First-principles data

orthorhombic Ba<sub>3</sub>HfTi<sub>2</sub>O<sub>9</sub> (Amm2) by r2SCAN → calculated smallest direct gap 3.321 eV
PbCd2HgSe4 (Ama2) by HSE06 → ΔE<sub>f</sub> -0.53 eV atom⁻¹